First-principles data

PBEsol+DMFT gives YMnGe (space group P4/nmm) a max. long-lived d moment (PM state) of 2.509 μB and a largest instantaneous d-shell magnetic moment of 2.975 μB.

PBEsol+DMFT gives cubic BaNbO$_{3}$ a max. long-lived d moment (PM state) of 0.203 μB and a largest instantaneous d-shell magnetic moment of 1.488 μB.

PBEsol+DMFT gives substitutional molybdenum on the chromium site in CrRh$_{2}$Sb (space group I4/mmm) (on 1 of 8 sublattice sites) a max. long-lived d moment (PM state) of 3.900 μB and a largest instantaneous d-shell magnetic moment of 4.059 μB.

PBEsol+DMFT predicts that V$_{3}$PdCu (110) (space group I4mm) (4.2-Å-thick slab) has a max. long-lived d moment (PM state) of 0.537 μB, a largest instantaneous d-shell magnetic moment of 2.070 μB and a mass enhancement m*/m of 1.455.

PBEsol+DMFT gives AgCrTe$_{2}$ (11$\bar{2}$0) (space group R$\bar{3}$m) (5.9-Å-thick slab) a max. long-lived d moment (PM state) of 3.923 μB and a largest instantaneous d-shell magnetic moment of 4.068 μB.

PBEsol+DMFT gives substitutional silicon on the gallium site in V$_{2}$Ni$_{9}$Ga (space group P4/mmm) (on 1 of 4 sublattice sites) a max. long-lived d moment (PM state) of 0.495 μB and a largest instantaneous d-shell magnetic moment of 1.922 μB.

PBEsol+DMFT predicts that Y$_{2}$Co$_{4}$Si$_{3}$P (space group P4mm) has a max. long-lived d moment (PM state) of 0.245 μB and a largest instantaneous d-shell magnetic moment of 1.380 μB.

PBEsol+DMFT predicts that Mo$_{2}$Zn (10$\bar{1}$0) (space group P$\bar{3}$m1) (7.7-Å-thick slab) has a max. long-lived d moment (PM state) of 0.276 μB, a largest instantaneous d-shell magnetic moment of 1.840 μB and a mass enhancement m*/m of 1.187.

PBEsol+DMFT gives HfMnO$_{4}$ (space group P2/c) (remark: not the ground state) a max. long-lived d moment (PM state) of 2.934 μB and a largest instantaneous d-shell magnetic moment of 3.131 μB.

PBEsol+DMFT predicts that neutral copper on the arsenic site in Mg$_{2}$CuAs$_{2}$O$_{8}$ (space group P$\bar{1}$) (26 atoms per supercell) has a max. long-lived d moment (PM state) of 0.423 μB and a largest instantaneous d-shell magnetic moment of 1.001 μB.

PBEsol+DMFT predicts that MnRuCoSn (110) (space group F$\bar{4}$3m) (6.4-Å-thick slab) has a max. long-lived d moment (PM state) of 3.748 μB and a largest instantaneous d-shell magnetic moment of 3.870 μB.

PBEsol+DMFT gives Ti$_{2}$VO$_{6}$ (space group P4$_{2}$/mnm) a max. long-lived d moment (PM state) of 0.937 μB and a largest instantaneous d-shell magnetic moment of 1.534 μB.

PBEsol+DMFT gives Mg$_{2}$InCr$_{3}$S$_{8}$ (space group R$\bar{3}$m) (remark: not the ground state) a max. long-lived d moment (PM state) of 3.143 μB and a largest instantaneous d-shell magnetic moment of 3.343 μB.

PBEsol+DMFT gives LiRuBi$_{2}$O$_{6}$ (space group P2$_{1}$/c) (remark: not the ground state) a max. long-lived d moment (PM state) of 2.296 μB and a largest instantaneous d-shell magnetic moment of 2.617 μB.

PBEsol+DMFT gives FeRh$_{2}$Pt (100) (space group I$\bar{4}$m2) (5.7-Å-thick slab) a max. long-lived d moment (PM state) of 2.924 μB and a largest instantaneous d-shell magnetic moment of 3.057 μB.

PBEsol+DMFT gives Na$_{6}$Ag$_{6}$Mn$_{6}$Te$_{11}$S (space group P31m) (remark: not the ground state) a max. long-lived d moment (PM state) of 4.835 μB and a largest instantaneous d-shell magnetic moment of 4.852 μB.